Calculated properties

Calculations on the band of the bend of OH bonded to Si (mixed with the bend of CH bonded to two C and Hf; Si-O stretch of OH bonded to Si; the lower in wavenumber of 2 such; one mode per cell) at the reacting site before the step O-Hf(C5H5)2Cl* + H2O → O-Hf(C5H5)2(OH)* + HCl (earlier: HfCp2Cl2 binds at O-H and loses Cl as HCl) on α-cristobalite SiO2(101) with 4.9 single silanols per nm² (1.6 nm² cell) with r2SCAN+rVV10 (remark: such values missed their lab check in r2SCAN+rVV10) yield a harmonic vibrational frequency of 883 cm^-1.
Calculations on an O atom (bonded to 3 In; 3.27 Å from the defect) at interstitial H (charge +1; as a hydroxyl; nearest metals Zn at 2.4 Å, Zn at 2.4 Å, In at 2.6 Å, Ga at 2.7 Å and In at 2.9 Å) in amorphous In-Ga-Zn oxide (In:Ga:Zn = 5:1:6) with LAK on r2SCAN geometries (remark: such values missed their lab check; a learned potential made the glass) yield a ¹⁷O quadrupolar coupling constant C_Q of 4.45 MHz.
With DFT-r2SCAN, we obtain for an O atom (bonded to 1 In, 1 Ga and 1 Zn; 2.74 Å from the defect) at an O vacancy with one H 2.2 Å away (charge -1; as H on metal; the missing O was bonded to 2 Ga and 1 Zn; the metals nearest to the vacant site are Ga at 1.6 Å, Ga at 1.6 Å, Zn at 2.1 Å, Ga at 3.2 Å and Zn at 3.4 Å) in amorphous InGaZnO4 (cooled at 3 K/ps) (remark: not checked against measurements; a learned potential made the glass; metals trap two of the electrons, and in HSE06 such forms are almost never as stable as charge +1; without the cell's charged background, about 0.2 eV higher per unit of positive charge; with the core hole its sign may differ) an initial-state O 1s core-level binding energy shift relative to the O average in the defect-free film of -0.42 eV and a ΔEB(O 1s, initial state) with respect to the same site in the defect-free cell of -0.06 eV.
With harmonic transition-state theory on optB88-vdW//rev-vdW-DF2, we obtain for PF3* → PF2* + F* on the Si-terminated Mo5Si3(110) surface (remark: the same calculation in rev-vdW-DF2 missed its lab check on barriers) a log₁₀ of the forward rate constant kf (s⁻¹) at 200 °C of 3.4, a log₁₀ of the forward rate constant kf (s⁻¹) at 300 °C of 5.0, a log₁₀ of the forward rate constant kf (s⁻¹) at 400 °C of 6.1, a log10 of the reverse rate constant in s⁻¹ at 300 °C, per site at unit coverages of -4.3 and a log10 of the probability of reaction per surface impingement from the gas at 300 °C of -1.5.
With LAK on r2SCAN geometries, we obtain for B-doped GaSb (F-43m, 5.5×10²⁰ cm⁻³, 3.12% of Ga sites substituted) (periodically arranged neutral impurities, cell dimensions from r2SCAN+rVV10 for the undoped crystal, no spin-orbit interaction) (remark: not checked against measurements) a host-band free-carrier density normalised to the dopant density of 0.00.
With PBEsol with spin-orbit coupling, we obtain for a Janus monolayer of SnS-type SiGeSe2 with the SiSe half above and the GeSe half below (initialized with a polar distortion and relaxed) (remark: not checked against measurements; another form is lower than the polar one) a calculated band-gap energy of 0.6 eV.
With ωB97M-V with measured sublimation enthalpies, we obtain for the reaction Ir(C2H4)2Cp(g) + 9/4 H2O(g) → Ir(s) + 7/8 CpH(g) + 7/4 C2H4(g) + 9/8 CO2(g) + 21/8 H2(g) (remark: this method missed its lab check) a reaction enthalpy at 298 K of 0.87 eV.
With DFT-HSE06, we obtain for Bi on Ge's site next to interstitial H in diamond-cubic Ge (Fd-3m) (at the measured lattice, charge 0, C3v symmetry, local vibrational mode: the highest of 2, mainly a stretch of Ge-H) (remark: the cell may be too small) a harmonic mode frequency ω (64-site supercell, Brillouin zone sampled at one point) of 1801 cm^-1.
With HISS, we obtain for missing O atom with H added, near the boundary of amorphous Al2O3 on amorphous SiO2 (at a depth of 1.2 Å in amorphous Al2O3 from interface 2) (remark: one site in one model; a lower structure may be missing; the passivant doesn't stay bonded at the defect; includes a wider rearrangement of the stack; an unsure charge correction; not checked against measurements) a binding energy of H relative to a free H atom (positive if bound), Fermi level at the VBM of amorphous Al2O3 of 5.23 eV.
Calculations on C2H5 adsorbed on Rh(111) precovered with 1.3 hfac per nm² (1.57 nm² cell, hfac: hexafluoroacetylacetonate) with optB88-vdW//rev-vdW-DF2 (remark: the same calculation in rev-vdW-DF2 missed its lab check on clean surfaces) yield a ΔEf [CH4(g)/H2(g) reference] of 0.69 eV.
Calculations on (Mg, Zr)-codoped w-GaN with Mg on 16.7% and Zr on 16.7% of cation sites ((0001) epitaxial film, -2% biaxial strain, alloy modeled by one Ga32Mg8Zr8N48 SQS, polarization reversal of 48 formula units along the lowest path found without constraints) with DFT-PBEsol (remark: not checked against measurements) yield an activation barrier for ferroelectric switching of 85.7 meV per formula unit.
With RPBE//rev-vdW-DF2, we obtain for the dissociation of adsorbed (CH3)2NNH2 into adsorbed CH3N(CH2)NH2 and H on Mo(110) at an EtCp precoverage of 2.3 nm⁻² (surface cell area 1.75 nm²) (remark: the reactant is unbound in this method, so this means little) an intrinsic activation energy of the surface step, from the adsorbed reactant of 1.61 eV.
Calculations on vacancy-assisted Ru migration in trigonal Al3Ni2 (No. 164) (substitutional on the Ni site, paired with V_Ni) with optB86b-vdW on r2SCAN geometries (remark: the same calculation in r2SCAN missed its lab check; the whole cell distorts, so it may depend on the cell's size) yield an activation energy of diffusion at a fixed vacancy concentration of 2.46 eV.
With PBEsol ΔSCF on r2SCAN+rVV10 geometries, we obtain for a surface Hf atom (bonded to 6 O, and to N of the adsorbate; 1.5 Å below the adsorbate-free surface's top heavy atom) beside the adsorbed product of the step O-H* + Ta(NMe2)5 → O-Ta(NMe2)4* + HNMe2 on monoclinic HfO2(-111) hydroxylated to 2.3 bridged and 2.3 terminal OH groups/nm² (adsorbed at a surface density of 0.76 × 10¹⁴ per cm²) (remark: its lab check passed, but had no case like this; its calibration, in a metal, may not carry over; the product may have lower forms; less sure for a transition metal in a compound) a Hf 4f7/2 core-level binding energy (CLBE, from the surface's pre-adsorption vacuum level, aligned to one measured peak) of 20.97 eV.
With DFT-HSE06, we obtain for substitutional Ta on the Ti site in rutile O2Ti (No. 136) (charge 0, spin 1/2, about C2v symmetry, nucleus: Ti with 6 O at 2.00 to 2.03 Å, with the most spin) (remark: hardly checked against measurements for such a metal; the defect's images may have set the spin's place; the orbital term is left out, and may be large) a ⁴⁷Ti anisotropic hyperfine coupling b (A∥ = a + 2b) of 13.0 MHz.
With DFT-HSE06, we obtain for O interstitial near the amorphous Al2O3/amorphous In3GaZn2O8 interface (3.6 Å into the amorphous Al2O3 from interface 1, bonded to 1 Al + 1 In + 1 O at charge +1, bonded to 3 Al at charge -2, Fermi level at the VBM of amorphous In3GaZn2O8, against O2 molecules) (remark: one site in one model; its depth differs with its charge; not checked against measurements) a defect formation energy in charge state +1 of 0.53 eV.
With r2SCAN+rVV10, we obtain for a w-Al0.67Sc0.33N(0001) capacitor (Mo(110) electrodes, shorted, V = 0) (8 cation planes thick, ordered alloy with zigzag chains of the rarer cation, bcc Mo strained to fit the film, single domain, with 1/3 F added for each outermost cation at its top interface, polarized away from the top interface, planes counted from the interface that the polarization points away from) (remark: not checked against measurements; an interface reacted) a plane-resolved DOS at E = EF in cation plane no. 7 of 0.011 per eV per cation and a plane-resolved DOS at E = EF in cation plane no. 8 of 0.054 per eV per cation.
With DFT-r2SCAN, we obtain for orthorhombic Ag3Sn (No. 59) (D0a, axes ordered b < c < a, shear system (010)[001] with the remaining five stress components relaxed) a true stress in shear at 12.2% strain of 2.16 GPa and a true stress in shear at 14% strain of 2.00 GPa.
With r2SCAN+rVV10, we obtain for hexagonal 4H-SiC(11-20), initially bare, with F adsorbed at 3.7 per nm² (1.07 nm² surface cell) a number of back bonds broken in the simulation cell of 0.
Calculations on RuCp2 adsorbed on fluorinated monoclinic ZrO2(001), with 7.5 bridging F per nm² (undissociated, 0.93 molecules/nm²) with ωB97M-V//r2SCAN+rVV10 (remark: not checked against measurements) yield an E_slab+ads − E_slab − E_ads,free of -0.80 eV.
With DD-r2SCAN, we obtain for substitutional Sc on the Si site in sinoite (N2OSi2) (most stable configuration of each charge state) (remark: not checked against measurements) an ε(0/+) − Ev of 0.96 eV, a pressure dependence of the (+1/0) level above EV, d(ET − EV)/dP of 17 meV/GPa and a pressure dependence of the (+1/0) level depth below EC, d(EC − ET)/dP of 46 meV/GPa.
Calculations on the etch step (*Si)3SiBr + H2O(g) → (*Si)2SiBr(OH) + *SiH (H2O breaking the Si-Si back bond) on Si(111), with one H on each top Si atom (1.15 nm² cell) with r2SCAN+rVV10 yield a zero-point energy correction to the adsorption energy prior to reaction of 0.04 eV and a change in zero-point energy from the separated reactants to the product of 0.02 eV.
Calculations on a Ga atom (bonded to 5 O; 3.44 Å from the defect) at interstitial H (charge -1; as a hydroxyl; nearest metals Ga at 2.3 Å, Ga at 2.4 Å, In at 2.8 Å, In at 3.0 Å and In at 3.1 Å) in amorphous ternary oxide containing indium and gallium in a mole ratio of 3 to 1 with LAK on r2SCAN geometries (remark: such values missed their lab check; a learned potential made the glass; it may ionize in a larger cell; metals trap two of the electrons, and in HSE06 such forms are almost never as stable as charge +1) yield a ⁷¹Ga NMR quadrupolar coupling parameter C_Q of 11.3 MHz.
Calculations on SiH3N(CH3)2* → SiH2N(CH3)2* + H* on the Ni-terminated (100) surface of δ-Ni2Si (b < a < c setting) with 2.9 PF3/nm² preadsorbed (surface cell area 1.05 nm²) with harmonic transition-state theory on RPBE//rev-vdW-DF2 (remark: the layer rearranges into a higher form than its reference, and a lower one may exist; may be too fast, as any rise to the separated fragments isn't counted) yield a common logarithm of the reaction probability per surface collision from the gas phase at 300 °C, layer blocking not included of -2.1.
With BEEF-vdW on rescaled rev-vdW-DF2 geometries, we obtain for outward hopping of H at the Al termination of Al3Ti(110) (1.4 × 10¹⁴ H atoms/cm², migration from the most favorable site 2.15–5 Å deep to the most favorable one no deeper than 2.15 Å) (remark: not checked against measurements) an overall activation barrier Ea (not ZPE-corrected) of 0.21 eV.
Calculations on the reaction TiCl4 → TiCl3* + Cl* (dissociative adsorption) on unpassivated AlN(10-10) surface (0.93 nm² surface cell) with r2SCAN+rVV10 (remark: this method missed its lab check on barriers; other bonds change too; the saddle covers only part of the step) yield a reaction barrier referenced to the starting point of the path of 1.33 eV, an energy of the transition state above the separated reactants of -3.42 eV and a reverse barrier of 0.69 eV.
With TASK on r2SCAN geometries, we obtain for diamond-structure Ge (Fd-3m) in which Mg replaces 0.781% of the atoms (N_Mg = 3.4×10²⁰ cm⁻³) (neutral dopants on a regular lattice, r2SCAN cell of the dopant-free crystal, SOC off, L valley used for the CBM) (remark: not checked against measurements) a number of mobile holes per impurity atom of 2.
Calculations on W on Hf's site next to interstitial O in HfZrO4 (Pc) (polar orthorhombic phase, Hf and Zr in alternate (001) planes, charge +1, spin 1/2, about C1 symmetry, nucleus: W with 7 O at 1.91 to 2.10 Å, part of the defect, 1.95 Å from the atom with the most spin) with DD-PBE0 on HSE06 geometries (remark: this charge is never the stable one) yield a net unpaired spin inside the atomic Voronoi polyhedron of -0.028 electrons.
With DFT-HSE06, we obtain for a vacant Si site holding 3 added H near the interface between amorphous SiO2 and the amorphous InGaZnO4 beneath it (at a depth of 1.8 Å in amorphous SiO2 from interface 1) (remark: one site in one model) a spin-only total magnetic moment of the supercell, charge state +2 of 1 μ_B and a peak single-atom spin from Hirshfeld population analysis, on O, in the +2 charge state of 0.54 μ_B.
Calculations on the dissociation of SiBr2Cl* into SiBr2* and Cl* on the Si-terminated HfSi(210) surface (lattice parameters b < c < a) with r2SCAN+rVV10//rev-vdW-DF2 (remark: the same calculation in rev-vdW-DF2 missed its lab check) yield an intrinsic activation energy of the surface step, from the adsorbed reactant of 0.21 eV.
With HSE06-D3(BJ)//r2SCAN+rVV10, we obtain for the reaction Zr* + 4 F* + 4 Si(CH3)3(OCH3)(g) → Zr vacancy + Zr(OCH3)4(g) + 4 SiF(CH3)3(g) at a top Zr atom (originally bonded to 6 F) on amorphous ZrF4 (1.39 nm² cell) (remark: r2SCAN+rVV10 missed its lab check on which materials etch; one site of one small amorphous model) a total reaction energy per atom removed of 2.44 eV.
With DD-PBE0 on HSE06 geometries, we obtain for Ag on Ga's site in wurtzite GaN (P63mc) (charge +1, spin 3/2, about C3v symmetry, nucleus: Ga with 4 N at 1.93 to 1.95 Å, 3.24 Å from the atom with the most spin, mean of 6 alike) an e²qQ/h for ⁶⁹Ga of 9.28 MHz and a net unpaired spin inside the atomic Voronoi polyhedron of 0.000 electrons.